First-principles data

formula; symmetry; system; method; remark; transition-state (TS) energy for H2 splitting at the r2SCAN level [eV]
Ba7In3O2; Cmmm; (010) surface; DFT-r2SCAN; on the BaIn side of (010), next to Ba, at a higher saddle than the lowest, with the bond at 0.83 Å; 0.18
monoclinic AgCuGeSe3(010) surface; Cc, No. 9; -; DFT-r2SCAN; on (010), next to Ge and Se, at a higher saddle than the lowest, with the bond at 1.05 Å; 1.11